Calculated properties

At the evGW0@r²SCAN level, SrLa2TiO6 (R-3, No. 148) shows a computed smallest direct gap of 5.864 eV.

According to hybrid DFT (HSE06), Cd3Zn3SeTe5 (P3m1) (at 1.5 GPa) has a computed smallest direct gap of 1.200 eV.

At the hybrid DFT (HSE06) level, Cs3KLi2P2 (Pm, No. 6) ([001]–[010] shear strain: +3.38%) shows a computed smallest direct gap of 1.648 eV.

According to HISS+SOC, ordered Mg0.75Zn0.25S (R-3m, No. 166) (cell parameters taken from Mg3ZnSe4) has a computed smallest direct gap of 3.341 eV.

At the optPBE-vdW level, HgSc2SeTe3 (P1, No. 1) (cell parameters taken from HgAl2SeTe3) shows a computed smallest direct gap of 1.377 eV.

According to SCAN0, Rb2NaAuO (P4/mmm) has a computed smallest direct gap of 2.619 eV.

At the GW (G₀W₀@PBEsol) level, Au2S (Pn-3m, No. 224) (at p = 4 GPa) shows a computed smallest direct gap of 2.569 eV.

At the LDA (VWN) level, CaGeF6 (R-3, No. 148) shows a computed smallest direct gap of 6.184 eV.